First-principles data

| Compound | Case | Functional | Isotropic ¹¹B hyperfine coupling constant [MHz] | Dipolar hyperfine coupling T of ¹¹B (A∥ = a_iso + 2T) [MHz] | CQ(¹¹B) [MHz] | Spin-up minus spin-down electron count in the atom's Voronoi cell [electrons] |
|---|---|---|---|---|---|---|
| zinc-blende BN | Cu atom occupying a B lattice site, charge -1, spin 1/2, about Cs symmetry, nucleus: B with 4 N at 1.49 to 1.58 Å, 2.6 Å from the atom with the most spin | DD-PBE0 on HSE06 geometries | 1.47 | 1.33 | -0.68 | 0.000 |